Simulation summary

Compound	Space group	Theory	Volume [Å³/atom]
Sn5S6	C2/m	r²SCAN+rVV10	24